Simulation summary

With PET-MAD-S 1.6 (machine-learned potential), we obtain for Cu₃Pt₄ (R3, #146) (-0.5% [1-100] uniaxial strain) a volume of 13.9 Å³ per atom.